Computed values

We ran DFT-HSE06 on Rb2SrCdBi2 (P-4m2) and found that its theoretical energy gap is 0.54 eV.
We ran MACE-MPA-0 (machine-learned potential) on Zr2TiV6Mn3 (Immm) (-0.5% uniaxial strain along [001]) and found that its energy difference ΔE with respect to the unstrained lattice is 0.209 meV/atom and its longitudinal stress in uniaxial tension (+) or compression (−) is -0.964 GPa.